First-principles data

Formula	Symmetry	Functional	Modulus of rigidity (G) [GPa]	Modulus of elasticity [GPa]	Poisson's ratio (μ)	Volumetric mass density [g/cm³]	Bulk modulus under hydrostatic loading [GPa]	Universal elastic anisotropy (A$_U$)
Bi6Ti3MoO18	P1	r²SCAN	49.2	120	0.22	8.04	70.8	0.69